Relaxed structures from a DFT study of Mg at the Σ7 (0001) twist grain boundary in hcp Ru

They can include metastable forms and reference structures, such as a clean host or a free molecule. Learned potentials proposed many of the starting structures, and made any amorphous part.

A periodic cell (MgRu251), relaxed in r2SCAN with the first 42 atoms held:
252
Lattice="12.3917 0 0 -6.1959 10.7316 0 0 0 25.8435" pbc="T T T"
Ru 8.261 0 1.094
Ru 2.065 3.577 1.094
Ru -4.131 7.154 1.094
Ru 5.596 0.525 1.155
Ru 2.943 1.006 1.155
Ru 0.365 1.547 1.186
Ru 10.049 2.046 1.155
Ru 7.354 2.487 1.186
Ru 4.674 3.119 1.186
Ru -0.6 4.102 1.155
Ru 9.139 4.584 1.155
Ru 6.561 5.124 1.186
Ru 3.853 5.623 1.155
Ru 1.158 6.065 1.186
Ru -1.523 6.697 1.186
Ru 5.596 7.679 1.155
Ru 2.943 8.161 1.155
Ru 0.365 8.702 1.186
Ru -2.343 9.2 1.155
Ru -5.039 9.642 1.186
Ru 4.674 10.274 1.186
Ru 4.131 0 24.749
Ru 6.796 0.525 24.688
Ru 9.449 1.006 24.688
Ru -0.365 1.547 24.658
Ru 2.343 2.046 24.688
Ru 5.038 2.487 24.658
Ru 7.718 3.119 24.658
Ru -2.065 3.577 24.749
Ru 0.6 4.102 24.688
Ru 3.253 4.584 24.688
Ru 5.831 5.124 24.658
Ru 8.539 5.623 24.688
Ru -1.158 6.065 24.658
Ru 1.522 6.697 24.658
Ru 4.131 7.154 24.749
Ru 6.796 7.679 24.688
Ru -2.943 8.161 24.688
Ru -0.365 8.702 24.658
Ru 2.343 9.2 24.688
Ru 5.038 9.642 24.658
Ru -4.674 10.274 24.658
Ru 1.483 0.494 3.263
Ru 11.219 1.039 3.252
Ru 8.562 1.527 3.256
Ru 5.882 2.044 3.251
Ru 3.234 2.553 3.256
Ru 0.593 3.077 3.256
Ru 10.323 3.578 3.295
Ru 7.681 4.073 3.254
Ru 5.026 4.616 3.263
Ru 2.366 5.103 3.256
Ru -0.316 5.623 3.263
Ru -2.961 6.13 3.257
Ru 6.787 6.653 3.256
Ru 4.131 7.157 3.295
Ru 1.484 7.651 3.251
Ru -1.172 8.195 3.255
Ru -3.83 8.682 3.257
Ru 5.88 9.198 3.254
Ru 3.235 9.707 3.255
Ru 0.591 10.23 3.255
Ru -2.066 10.73 3.295
Ru 8.261 0.001 5.364
Ru 5.606 0.509 5.38
Ru 2.952 1.016 5.371
Ru 0.297 1.526 5.38
Ru 10.028 2.046 5.38
Ru 7.373 2.55 5.39
Ru 4.725 3.072 5.38
Ru 2.065 3.578 5.389
Ru -0.598 4.09 5.371
Ru 9.148 4.601 5.38
Ru 6.495 5.111 5.396
Ru 3.84 5.627 5.37
Ru 1.172 6.135 5.38
Ru -1.478 6.648 5.396
Ru -4.131 7.155 5.364
Ru 5.605 7.664 5.38
Ru 2.952 8.178 5.38
Ru 0.301 8.688 5.391
Ru -2.363 9.201 5.38
Ru -5.018 9.706 5.396
Ru 4.716 10.226 5.39
Ru 1.476 0.514 7.542
Ru 11.21 1.03 7.528
Ru 8.555 1.535 7.543
Ru 5.893 2.043 7.528
Ru 3.252 2.548 7.484
Ru 0.577 3.064 7.483
Ru 7.673 4.084 7.53
Ru 5.01 4.603 7.542
Ru 2.361 5.123 7.483
Ru -0.297 5.618 7.542
Ru -2.958 6.134 7.541
Ru 6.786 6.648 7.541
Ru 1.478 7.663 7.528
Ru -1.18 8.184 7.53
Ru -3.836 8.684 7.541
Ru 5.892 9.199 7.53
Ru 3.243 9.71 7.543
Ru 0.587 10.223 7.543
Ru 4.128 0 7.556
Ru 10.323 3.579 7.556
Ru 4.129 7.156 7.556
Ru 8.259 0.001 9.621
Mg 2.063 3.579 9.647
Ru 8.259 7.155 9.627
Ru 5.602 0.503 9.667
Ru 2.957 1.005 9.673
Ru 0.298 1.516 9.671
Ru 10.021 2.052 9.666
Ru 7.353 2.538 9.668
Ru 4.732 3.081 9.671
Ru -0.612 4.092 9.674
Ru 9.166 4.602 9.668
Ru 6.514 5.114 9.666
Ru 3.845 5.639 9.672
Ru 1.16 6.138 9.671
Ru -1.493 6.665 9.665
Ru 5.594 7.647 9.668
Ru 2.959 8.181 9.667
Ru 0.319 8.679 9.669
Ru -2.375 9.218 9.668
Ru -5.029 9.686 9.666
Ru 4.713 10.249 9.668
Ru 1.516 0.45 11.732
Ru 11.224 1.09 11.739
Ru 5.833 2.028 11.74
Ru 7.715 4.038 11.735
Ru 5.044 4.671 11.733
Ru -0.375 5.617 11.734
Ru 1.521 7.621 11.738
Ru -1.162 8.245 11.735
Ru 5.828 9.186 11.737
Ru 8.53 1.532 11.767
Ru 3.246 2.563 11.831
Ru 0.593 3.062 11.83
Ru 10.322 3.581 11.833
Ru 2.349 5.111 11.831
Ru -2.943 6.153 11.773
Ru 6.796 6.627 11.773
Ru 4.132 7.155 11.833
Ru -3.862 8.687 11.774
Ru 3.252 9.732 11.766
Ru 0.601 10.204 11.766
Ru -2.069 10.73 11.832
Ru 2.067 3.576 14.013
Ru -4.129 7.153 14.018
Ru 2.067 10.73 14.019
Ru 10.874 0.454 14.112
Ru 1.164 1.086 14.111
Ru 3.864 1.531 14.079
Ru 6.564 2.029 14.111
Ru 9.138 2.567 14.082
Ru -0.603 3.042 14.08
Ru 4.674 4.037 14.11
Ru 7.355 4.662 14.11
Ru -2.344 5.107 14.085
Ru 0.365 5.6 14.109
Ru 2.941 6.152 14.081
Ru 5.599 6.629 14.085
Ru -1.518 7.61 14.109
Ru 1.157 8.24 14.113
Ru 3.857 8.688 14.081
Ru 6.563 9.183 14.108
Ru -3.248 9.72 14.085
Ru -0.597 10.201 14.081
Ru 6.789 0.499 16.18
Ru 9.435 1.024 16.18
Ru -0.31 1.532 16.181
Ru 2.373 2.05 16.187
Ru 5.027 2.539 16.18
Ru 7.683 3.081 16.18
Ru 10.324 3.576 16.223
Ru 0.593 4.074 16.187
Ru 3.237 4.603 16.187
Ru 5.884 5.111 16.179
Ru 8.565 5.626 16.182
Ru -1.17 6.113 16.179
Ru 1.486 6.657 16.181
Ru 4.135 7.158 16.222
Ru 6.79 7.655 16.182
Ru -2.956 8.177 16.182
Ru -0.312 8.686 16.18
Ru 2.371 9.203 16.18
Ru 5.028 9.692 16.18
Ru -4.707 10.235 16.178
Ru -2.06 10.727 16.222
Ru 10.914 0.504 18.316
Ru 1.179 1.025 18.318
Ru 3.836 1.528 18.305
Ru 6.498 2.042 18.315
Ru 9.15 2.552 18.305
Ru -0.592 3.066 18.306
Ru 2.067 3.576 18.29
Ru 4.718 4.082 18.318
Ru 7.374 4.604 18.316
Ru -2.361 5.107 18.307
Ru 0.301 5.619 18.318
Ru 2.954 6.132 18.305
Ru 5.606 6.644 18.307
Ru -4.129 7.153 18.289
Ru -1.478 7.658 18.317
Ru 1.178 8.18 18.315
Ru 3.835 8.684 18.306
Ru 6.499 9.197 18.317
Ru -3.242 9.707 18.306
Ru -0.59 10.221 18.306
Ru 2.067 10.73 18.288
Ru 4.132 -0.001 20.481
Ru 6.788 0.508 20.464
Ru 9.44 1.022 20.465
Ru -0.3 1.532 20.453
Ru 2.364 2.045 20.465
Ru 5.02 2.549 20.453
Ru 7.675 3.071 20.453
Ru -2.065 3.576 20.481
Ru 0.592 4.085 20.464
Ru 3.244 4.6 20.465
Ru 5.896 5.11 20.454
Ru 8.558 5.622 20.465
Ru -1.176 6.126 20.454
Ru 1.479 6.648 20.453
Ru 4.131 7.154 20.482
Ru 6.788 7.663 20.465
Ru -2.952 8.176 20.465
Ru -0.3 8.687 20.454
Ru 2.363 9.2 20.464
Ru 5.02 9.703 20.454
Ru -4.716 10.225 20.454
Ru 8.261 -0.001 22.547
Ru 2.065 3.576 22.547
Ru -4.131 7.153 22.547
Ru 10.906 0.494 22.589
Ru 1.171 1.039 22.59
Ru 3.827 1.526 22.589
Ru 6.51 2.042 22.589
Ru 9.155 2.55 22.588
Ru -0.591 3.075 22.589
Ru 4.71 4.071 22.59
Ru 7.366 4.615 22.59
Ru -2.369 5.103 22.589
Ru 0.315 5.619 22.59
Ru 2.959 6.127 22.589
Ru 5.604 6.652 22.589
Ru -1.486 7.648 22.59
Ru 1.171 8.193 22.589
Ru 3.827 8.681 22.588
Ru 6.51 9.197 22.59
Ru -3.237 9.705 22.589
Ru -0.591 10.229 22.588

A periodic cell (MgRu251), relaxed in r2SCAN with the first 42 atoms held:
252
Lattice="12.3917 0 0 -6.1959 10.7316 0 0 0 25.8435" pbc="T T T"
Ru 8.261 0 1.094
Ru 2.065 3.577 1.094
Ru -4.131 7.154 1.094
Ru 5.596 0.525 1.155
Ru 2.943 1.006 1.155
Ru 0.365 1.547 1.186
Ru 10.049 2.046 1.155
Ru 7.354 2.487 1.186
Ru 4.674 3.119 1.186
Ru -0.6 4.102 1.155
Ru 9.139 4.584 1.155
Ru 6.561 5.124 1.186
Ru 3.853 5.623 1.155
Ru 1.158 6.065 1.186
Ru -1.523 6.697 1.186
Ru 5.596 7.679 1.155
Ru 2.943 8.161 1.155
Ru 0.365 8.702 1.186
Ru -2.343 9.2 1.155
Ru -5.039 9.642 1.186
Ru 4.674 10.274 1.186
Ru 4.131 0 24.749
Ru 6.796 0.525 24.688
Ru 9.449 1.006 24.688
Ru -0.365 1.547 24.658
Ru 2.343 2.046 24.688
Ru 5.038 2.487 24.658
Ru 7.718 3.119 24.658
Ru -2.065 3.577 24.749
Ru 0.6 4.102 24.688
Ru 3.253 4.584 24.688
Ru 5.831 5.124 24.658
Ru 8.539 5.623 24.688
Ru -1.158 6.065 24.658
Ru 1.522 6.697 24.658
Ru 4.131 7.154 24.749
Ru 6.796 7.679 24.688
Ru -2.943 8.161 24.688
Ru -0.365 8.702 24.658
Ru 2.343 9.2 24.688
Ru 5.038 9.642 24.658
Ru -4.674 10.274 24.658
Ru 4.132 0.004 3.298
Ru 1.488 0.497 3.253
Ru 11.223 1.042 3.252
Ru 8.566 1.531 3.263
Ru 5.882 2.046 3.251
Ru 3.237 2.554 3.254
Ru 0.595 3.079 3.252
Ru -2.066 3.582 3.299
Ru 7.685 4.075 3.257
Ru 5.025 4.62 3.251
Ru 2.37 5.109 3.255
Ru -0.312 5.625 3.262
Ru -2.958 6.13 3.257
Ru 6.788 6.656 3.262
Ru 4.132 7.158 3.299
Ru 1.488 7.652 3.254
Ru -1.168 8.199 3.251
Ru -3.827 8.687 3.254
Ru 5.883 9.201 3.254
Ru 3.238 9.709 3.256
Ru 0.594 10.234 3.256
Ru 8.267 0.008 5.367
Ru 5.61 0.516 5.378
Ru 2.958 1.03 5.379
Ru 0.308 1.539 5.393
Ru 10.035 2.044 5.375
Ru 7.374 2.548 5.382
Ru 4.722 3.077 5.391
Ru 2.072 3.584 5.361
Ru -0.578 4.093 5.371
Ru 9.155 4.606 5.402
Ru 6.496 5.119 5.384
Ru 3.84 5.63 5.38
Ru 1.181 6.132 5.394
Ru -1.466 6.663 5.379
Ru -4.13 7.166 5.359
Ru 5.612 7.668 5.383
Ru 2.958 8.183 5.38
Ru 0.307 8.695 5.39
Ru -2.358 9.208 5.382
Ru -5.015 9.71 5.391
Ru 4.722 10.231 5.39
Ru 1.485 0.515 7.53
Ru 11.223 1.035 7.525
Ru 8.561 1.547 7.547
Ru 5.9 2.056 7.529
Ru 3.25 2.568 7.543
Ru 0.6 3.079 7.534
Ru -2.051 3.58 7.498
Ru 7.673 4.089 7.483
Ru 5.024 4.617 7.53
Ru 2.37 5.12 7.54
Ru -0.302 5.631 7.533
Ru -2.943 6.154 7.486
Ru 1.486 7.672 7.527
Ru -1.17 8.198 7.525
Ru -3.829 8.7 7.538
Ru 5.9 9.209 7.53
Ru 3.248 9.719 7.539
Ru 0.597 10.235 7.541
Ru 4.139 0.012 7.559
Ru 6.796 6.65 7.55
Ru 4.135 7.165 7.558
Ru 8.269 0.009 9.623
Ru 2.063 3.589 9.623
Ru -4.127 7.186 9.629
Ru 5.617 0.528 9.67
Ru 2.969 1.043 9.663
Ru 0.321 1.55 9.665
Ru 10.039 2.04 9.662
Ru 7.36 2.537 9.681
Ru 4.721 3.097 9.671
Ru -0.558 4.091 9.662
Mg 9.182 4.625 9.695
Ru 6.51 5.127 9.674
Ru 3.848 5.636 9.667
Ru 1.183 6.13 9.663
Ru -1.458 6.697 9.663
Ru 5.609 7.673 9.665
Ru 2.968 8.195 9.665
Ru 0.317 8.697 9.667
Ru -2.359 9.221 9.669
Ru -5.011 9.701 9.667
Ru 4.716 10.262 9.669
Ru 1.53 0.485 11.732
Ru 11.248 1.104 11.739
Ru 5.837 2.049 11.748
Ru 5.05 4.692 11.743
Ru -0.355 5.629 11.72
Ru 1.532 7.628 11.736
Ru -1.144 8.274 11.735
Ru 5.842 9.201 11.737
Ru 4.141 0.02 11.829
Ru 8.559 1.546 11.758
Ru 3.263 2.588 11.771
Ru 0.599 3.072 11.767
Ru 7.731 4.048 11.818
Ru 2.349 5.124 11.764
Ru 6.807 6.651 11.751
Ru 4.138 7.167 11.831
Ru -3.855 8.708 11.768
Ru 3.262 9.739 11.773
Ru 0.607 10.226 11.769
Ru -2.018 3.564 11.912
Ru -2.925 6.234 11.863
Ru 2.061 3.563 14.021
Ru 8.254 7.149 14.032
Ru 2.059 10.713 14.019
Ru 10.856 0.437 14.111
Ru 1.15 1.063 14.114
Ru 3.838 1.52 14.08
Ru 6.551 2.009 14.118
Ru 9.124 2.549 14.089
Ru -0.61 3.026 14.076
Ru 4.664 4.016 14.11
Ru 7.332 4.639 14.131
Ru -2.354 5.087 14.078
Ru 0.351 5.588 14.104
Ru 2.936 6.134 14.08
Ru 5.583 6.607 14.075
Ru -1.543 7.58 14.101
Ru 1.145 8.224 14.11
Ru 3.843 8.675 14.082
Ru 6.549 9.165 14.113
Ru -3.257 9.711 14.084
Ru -0.611 10.187 14.079
Ru 6.779 0.483 16.184
Ru 9.425 1.011 16.183
Ru -0.322 1.516 16.184
Ru 2.358 2.037 16.18
Ru 5.017 2.524 16.18
Ru 7.673 3.067 16.188
Ru 10.32 3.559 16.235
Ru 0.581 4.062 16.18
Ru 3.228 4.589 16.178
Ru 5.869 5.101 16.19
Ru 8.554 5.613 16.187
Ru -1.18 6.097 16.177
Ru 1.475 6.644 16.175
Ru 4.125 7.141 16.222
Ru 6.775 7.639 16.187
Ru -2.965 8.165 16.18
Ru -0.323 8.672 16.181
Ru 2.358 9.19 16.179
Ru 5.017 9.679 16.182
Ru -4.718 10.221 16.18
Ru -2.071 10.717 16.221
Ru 10.906 0.493 18.322
Ru 1.17 1.015 18.316
Ru 3.827 1.52 18.304
Ru 6.489 2.031 18.318
Ru 9.142 2.541 18.31
Ru -0.595 3.055 18.308
Ru 2.058 3.567 18.288
Ru 4.708 4.071 18.317
Ru 7.364 4.594 18.322
Ru -2.368 5.096 18.31
Ru 0.295 5.609 18.32
Ru 2.945 6.121 18.303
Ru 5.596 6.634 18.311
Ru 8.254 7.145 18.289
Ru -1.486 7.648 18.316
Ru 1.169 8.169 18.315
Ru 3.826 8.674 18.305
Ru 6.491 9.187 18.318
Ru -3.249 9.698 18.306
Ru -0.598 10.21 18.305
Ru 2.059 10.719 18.289
Ru 6.783 0.502 20.465
Ru 9.435 1.015 20.465
Ru -0.305 1.525 20.454
Ru 2.358 2.039 20.465
Ru 5.014 2.542 20.454
Ru 7.67 3.064 20.453
Ru 10.323 3.57 20.483
Ru 0.588 4.079 20.463
Ru 3.239 4.593 20.465
Ru 5.889 5.103 20.455
Ru 8.554 5.617 20.464
Ru -1.18 6.12 20.453
Ru 1.475 6.642 20.453
Ru 4.126 7.147 20.482
Ru 6.783 7.657 20.465
Ru -2.956 8.17 20.465
Ru -0.305 8.681 20.454
Ru 2.357 9.193 20.465
Ru 5.015 9.696 20.456
Ru -4.72 10.219 20.454
Ru -2.069 10.724 20.481
Ru 2.063 3.573 22.547
Ru 8.259 7.149 22.547
Ru 2.063 10.727 22.547
Ru 10.904 0.491 22.591
Ru 1.168 1.035 22.59
Ru 3.825 1.522 22.589
Ru 6.508 2.04 22.59
Ru 9.152 2.547 22.588
Ru -0.594 3.072 22.588
Ru 4.707 4.068 22.59
Ru 7.365 4.612 22.591
Ru -2.371 5.1 22.588
Ru 0.312 5.617 22.59
Ru 2.956 6.124 22.589
Ru 5.601 6.649 22.589
Ru -1.488 7.645 22.59
Ru 1.168 8.19 22.59
Ru 3.825 8.677 22.589
Ru 6.508 9.194 22.59
Ru -3.239 9.702 22.59
Ru -0.594 10.227 22.588

A periodic cell (MgRu251), relaxed in r2SCAN with the first 42 atoms held:
252
Lattice="12.3917 0 0 -6.1959 10.7316 0 0 0 25.8435" pbc="T T T"
Ru 8.261 0 1.094
Ru 2.065 3.577 1.094
Ru -4.131 7.154 1.094
Ru 5.596 0.525 1.155
Ru 2.943 1.006 1.155
Ru 0.365 1.547 1.186
Ru 10.049 2.046 1.155
Ru 7.354 2.487 1.186
Ru 4.674 3.119 1.186
Ru -0.6 4.102 1.155
Ru 9.139 4.584 1.155
Ru 6.561 5.124 1.186
Ru 3.853 5.623 1.155
Ru 1.158 6.065 1.186
Ru -1.523 6.697 1.186
Ru 5.596 7.679 1.155
Ru 2.943 8.161 1.155
Ru 0.365 8.702 1.186
Ru -2.343 9.2 1.155
Ru -5.039 9.642 1.186
Ru 4.674 10.274 1.186
Ru 4.131 0 24.749
Ru 6.796 0.525 24.688
Ru 9.449 1.006 24.688
Ru -0.365 1.547 24.658
Ru 2.343 2.046 24.688
Ru 5.038 2.487 24.658
Ru 7.718 3.119 24.658
Ru -2.065 3.577 24.749
Ru 0.6 4.102 24.688
Ru 3.253 4.584 24.688
Ru 5.831 5.124 24.658
Ru 8.539 5.623 24.688
Ru -1.158 6.065 24.658
Ru 1.522 6.697 24.658
Ru 4.131 7.154 24.749
Ru 6.796 7.679 24.688
Ru -2.943 8.161 24.688
Ru -0.365 8.702 24.658
Ru 2.343 9.2 24.688
Ru 5.038 9.642 24.658
Ru -4.674 10.274 24.658
Ru 4.134 0.009 3.304
Ru 1.487 0.5 3.253
Ru 11.223 1.047 3.254
Ru 8.568 1.536 3.253
Ru 5.882 2.052 3.256
Ru 3.238 2.559 3.258
Ru 0.592 3.084 3.254
Ru -2.063 3.586 3.298
Ru 7.684 4.08 3.26
Ru 5.026 4.623 3.256
Ru 2.37 5.113 3.262
Ru -0.313 5.628 3.254
Ru -2.958 6.136 3.256
Ru 6.791 6.663 3.252
Ru 4.132 7.164 3.296
Ru 1.488 7.656 3.254
Ru -1.169 8.201 3.256
Ru -3.825 8.69 3.256
Ru 5.883 9.206 3.254
Ru 3.237 9.714 3.256
Ru 0.594 10.236 3.254
Ru 8.267 0.015 5.364
Ru 5.611 0.517 5.374
Ru 2.955 1.031 5.375
Ru 0.307 1.547 5.394
Ru 10.036 2.061 5.38
Ru 7.386 2.565 5.384
Ru 4.721 3.085 5.408
Ru 2.064 3.595 5.359
Ru -0.586 4.101 5.38
Ru 9.152 4.613 5.383
Ru 6.512 5.131 5.382
Ru 3.833 5.644 5.372
Ru 1.183 6.139 5.395
Ru -1.473 6.664 5.391
Ru -4.125 7.17 5.363
Ru 5.61 7.679 5.381
Ru 2.958 8.192 5.379
Ru 0.308 8.702 5.393
Ru -2.355 9.217 5.384
Ru -5.013 9.717 5.392
Ru 4.722 10.242 5.39
Ru 1.485 0.531 7.529
Ru 11.222 1.053 7.532
Ru 8.565 1.555 7.54
Ru 5.913 2.058 7.477
Ru 3.237 2.571 7.488
Ru 0.595 3.093 7.541
Ru 7.675 4.103 7.538
Ru 5.027 4.643 7.473
Ru -0.294 5.646 7.529
Ru -2.942 6.156 7.538
Ru 6.796 6.672 7.539
Ru 1.485 7.684 7.531
Ru -1.169 8.205 7.53
Ru -3.824 8.71 7.541
Ru 5.903 9.223 7.531
Ru 3.249 9.734 7.541
Ru 0.596 10.247 7.543
Ru 4.141 0.029 7.567
Ru -2.058 3.601 7.558
Ru 2.376 5.128 7.551
Ru 4.136 7.176 7.557
Ru 8.27 0.03 9.625
Ru 2.057 3.609 9.634
Ru -4.12 7.18 9.62
Ru 5.621 0.518 9.687
Ru 2.963 1.039 9.668
Ru 0.323 1.566 9.672
Ru 10.022 2.078 9.668
Ru 7.395 2.571 9.678
Mg 4.726 3.138 9.654
Ru -0.573 4.109 9.668
Ru 9.173 4.638 9.659
Ru 6.541 5.163 9.678
Ru 3.829 5.678 9.686
Ru 1.181 6.148 9.667
Ru -1.474 6.691 9.667
Ru 5.613 7.692 9.667
Ru 2.978 8.208 9.661
Ru 0.321 8.732 9.671
Ru -2.354 9.231 9.667
Ru -5.007 9.737 9.666
Ru 4.72 10.272 9.664
Ru 1.533 0.501 11.74
Ru 11.238 1.129 11.742
Ru 7.735 4.083 11.726
Ru -0.344 5.649 11.741
Ru 1.53 7.66 11.731
Ru -1.146 8.283 11.744
Ru 5.85 9.234 11.733
Ru 4.139 0.025 11.828
Ru 8.551 1.562 11.767
Ru 5.811 2.117 11.803
Ru 3.264 2.62 11.843
Ru 0.599 3.092 11.769
Ru -2.052 3.606 11.829
Ru 5.094 4.804 11.841
Ru 2.345 5.135 11.76
Ru -2.924 6.188 11.775
Ru 6.822 6.691 11.756
Ru 4.138 7.205 11.827
Ru -3.835 8.726 11.763
Ru 3.268 9.768 11.774
Ru 0.607 10.24 11.775
Ru 2.053 3.545 14.02
Ru 5.565 6.574 14.048
Ru 8.265 7.123 14.023
Ru 2.063 10.701 14.018
Ru 10.86 0.419 14.106
Ru 1.143 1.045 14.118
Ru 3.833 1.478 14.107
Ru 6.56 1.971 14.113
Ru 9.133 2.542 14.086
Ru -0.62 3.015 14.078
Ru 4.627 3.949 14.092
Ru 7.342 4.614 14.112
Ru -2.364 5.083 14.08
Ru 0.35 5.567 14.119
Ru 2.93 6.119 14.09
Ru -1.535 7.572 14.107
Ru 1.147 8.197 14.115
Ru 3.84 8.66 14.081
Ru 6.543 9.141 14.112
Ru -3.261 9.686 14.089
Ru -0.616 10.167 14.083
Ru 6.778 0.461 16.191
Ru 9.424 0.995 16.179
Ru -0.325 1.504 16.184
Ru 2.352 2.022 16.187
Ru 5.018 2.503 16.186
Ru 7.672 3.05 16.178
Ru 10.318 3.548 16.223
Ru 0.577 4.047 16.192
Ru 3.23 4.571 16.177
Ru 5.867 5.074 16.177
Ru 8.548 5.598 16.178
Ru -1.182 6.085 16.181
Ru 1.475 6.627 16.183
Ru 4.126 7.121 16.214
Ru 6.775 7.619 16.18
Ru -2.968 8.148 16.18
Ru -0.323 8.656 16.186
Ru 2.358 9.175 16.18
Ru 5.016 9.661 16.179
Ru -4.722 10.202 16.179
Ru -2.073 10.696 16.231
Ru 10.904 0.481 18.315
Ru 1.167 1.002 18.317
Ru 3.825 1.506 18.307
Ru 6.49 2.017 18.319
Ru 9.141 2.53 18.305
Ru -0.6 3.043 18.308
Ru 2.057 3.555 18.289
Ru 4.709 4.058 18.316
Ru 7.363 4.58 18.318
Ru -2.373 5.085 18.303
Ru 0.292 5.596 18.318
Ru 2.946 6.109 18.31
Ru 5.597 6.619 18.302
Ru 8.252 7.13 18.289
Ru -1.487 7.635 18.317
Ru 1.169 8.157 18.318
Ru 3.827 8.66 18.303
Ru 6.489 9.171 18.314
Ru -3.252 9.684 18.308
Ru -0.599 10.195 18.312
Ru 2.059 10.707 18.29
Ru 6.783 0.494 20.466
Ru 9.435 1.008 20.465
Ru -0.307 1.517 20.454
Ru 2.357 2.031 20.464
Ru 5.014 2.534 20.455
Ru 7.671 3.057 20.45
Ru 10.321 3.563 20.482
Ru 0.586 4.071 20.465
Ru 3.238 4.584 20.464
Ru 5.889 5.095 20.456
Ru 8.553 5.608 20.463
Ru -1.183 6.111 20.455
Ru 1.474 6.634 20.453
Ru 4.126 7.139 20.479
Ru 6.781 7.648 20.464
Ru -2.958 8.162 20.465
Ru -0.306 8.671 20.456
Ru 2.358 9.185 20.465
Ru 5.014 9.688 20.453
Ru -4.722 10.211 20.455
Ru -2.07 10.716 20.482
Ru 2.062 3.569 22.546
Ru 8.258 7.146 22.547
Ru 2.062 10.723 22.547
Ru 10.903 0.486 22.59
Ru 1.168 1.031 22.59
Ru 3.825 1.518 22.589
Ru 6.507 2.036 22.59
Ru 9.151 2.543 22.59
Ru -0.595 3.068 22.588
Ru 4.707 4.064 22.589
Ru 7.364 4.609 22.591
Ru -2.372 5.096 22.589
Ru 0.311 5.613 22.59
Ru 2.956 6.12 22.59
Ru 5.601 6.645 22.586
Ru -1.488 7.641 22.59
Ru 1.168 8.185 22.59
Ru 3.825 8.672 22.588
Ru 6.507 9.19 22.59
Ru -3.24 9.697 22.589
Ru -0.594 10.223 22.588
